Computed values

DFT (r2SCAN) predicts that ScInN2 [Pmmm, No. 47] has an elastic Debye temperature of 633.3 K.
M06-SX predicts that BaAgSeF [P4/nmm, No. 129] (+3% uniaxial deformation along [100]) has a computed smallest direct gap of 2.304 eV.
PET-MAD-S 1.6 (machine-learned potential) gives Cs2AcLaS4 [P2/m, No. 10] a volume of 33.4 Å³/atom.
DFT-LDA predicts that TaNbSi2C4 [P3m1, No. 156] (under biaxial strain of -4.5% in the (10-10) plane) has an energy relative to the unstrained cell of 71.02 meV/atom and a mean in-plane stress, positive in tension of -22.02 GPa.